h-BN (P63/mmc), O on N's site next to O on N's site, at the measured lattice, charge -1, spin 1/2, about C1 symmetry, nucleus: B with 1 O at 1.41 Å, 1 N at 1.58 Å and 1 B at 1.63 Å, with the most spin; r2SCAN on HSE06 geometries (remark: in a test radical the isotropic part was over 25% off the all-electron value); ¹¹B isotropic HFCC 36.7 MHz; ¹¹B anisotropic hyperfine constant b (A∥ = a + 2b) 21.8 MHz